Simulation summary

At the PBE0@PBE level, a two-dimensional crystal of WMoS3Se (uniaxial strain εyy = +0.8%, y in-plane and ⊥ shortest lattice vector) shows a calculated smallest direct gap of 2.823 eV.

According to DFT (PBEsol), Na2Li2OSe (R3m) (at 3 GPa) has a calculated smallest direct gap of 1.766 eV.

At the DFT (PBEsol) level, ferroelectric LiNbO3 (#161) shows a calculated smallest direct gap of 3.426 eV. Experiment gives LiNbO3 (R3c) a smallest direct gap of 4.3 eV (single crystal, 298 K, direct transition).

According to PBE0@PBE, In4Se3S (#156) has a calculated smallest direct gap of 1.840 eV.